## α-cristobalite SiO$_{2}$(101) with 4.9 single Si-OH groups per nm², reaction Ga-O-H* + Hf(NMe2)4 → Ga-O-Hf(NMe2)3* + HNMe2 (next cycle's ligand exchange; following O-H* + GaMe3 → O-GaMe2* + CH4 and then O-GaMe2* + H2O → O-GaMe(OH)* + CH4 and then O-GaMe(OH)* + H2O → O-Ga(OH)2* + CH4; the grafted Ga is bonded to one O and one OH of the surface), surface supercell of 1.63 nm²
r²SCAN+rVV10 results
remark: other bonds change too
Bader charge of reacting O (TS): -1.32 e
Bader charge of reacting H (TS): 0.58 e
Bader charge of reacting Hf (TS): 2.45 e
Bader charge of reacting N (TS): -1.25 e